Computed values

* Mo (Im-3m), Se on Mo's site at the top of the slip by 1/2[11-1] on (112): DFT-r2SCAN (remark: not checked against measurements) E$_{seg}$ at the site nearest the fault plane, negative for binding -1.400 eV
* elemental ruthenium (P6$_{3}$/mmc), Rh on Ru's site at the coherent twin boundary on (10-11): DFT-r2SCAN (remark: not checked against measurements) E$_{seg}$ at the tighter in-plane site of the fault, negative for binding -0.026 eV, ΔE$_{seg}$ (most favorable site near the fault, negative = segregation favored) -0.033 eV
* carborundum (F$\bar{4}$3m), Hf on Si's site at the antiphase boundary on (110), after a lateral shift from the ideal structure, charge state 0: DFT-r2SCAN (remark: not checked against measurements; the reference site may not be converged) E$_{seg}$ at the site nearest the fault plane, negative for binding 0.693 eV, ΔE$_{seg}$ (most favorable site near the fault, negative = segregation favored) -0.488 eV
* iridium (Fm$\bar{3}$m), Cr on Ir's site at the intrinsic stacking fault on (111): RPBE on r²SCAN geometries (remark: not checked against measurements; this method finds another magnetic state) E$_{seg}$ at the site nearest the fault plane, negative for binding -0.161 eV